{"formula": "Si₂CO₆", "sg": "C2, No. 5", "case": "+1% biaxial strain parallel to (001)", "xc": "PBEsol", "distance from C to its farthest first-shell neighbor [Å]": 1.390, "out-of-plane strain ε⊥ for the (001) orientation [%]": -0.561}
{"formula": "C₂₄H₁₂B₂N₄S₄", "sg": "P1̄, No. 2", "xc": "r2SCAN+D3(BJ)", "distance from C to its farthest first-shell neighbor [Å]": 1.433}
{"formula": "Sn₄SiCGe₄", "sg": "P1, No. 1", "xc": "r2SCAN", "distance from C to its farthest first-shell neighbor [Å]": 1.899}
{"formula": "C₁₈H₁₂F₄", "sg": "P1̄, No. 2", "xc": "HSE06+D3", "distance from C to its farthest first-shell neighbor [Å]": 1.449}
{"formula": "TaW₃C₂N₂", "sg": "Cm, No. 8", "case": "uniaxial strain ε = +1.6% along [001]", "xc": "r2SCAN", "distance from C to its farthest first-shell neighbor [Å]": 2.244, "average transverse strain [%]": -0.369}
{"formula": "ZrNbCN", "sg": "Pmma, No. 51", "xc": "r2SCAN", "distance from C to its farthest first-shell neighbor [Å]": 2.312}
{"formula": "C₄H₁₀O", "sg": "P1, No. 1", "case": "at 6 gigapascals", "xc": "rVV10", "distance from C to its farthest first-shell neighbor [Å]": 1.101, "volume change [%]": -19.92}
{"formula": "C₄H₆O₂", "sg": "P2₁/c, No. 14", "case": "at 3 gigapascals", "xc": "HSE06+D3", "distance from C to its farthest first-shell neighbor [Å]": 1.495, "volume change [%]": -14.52}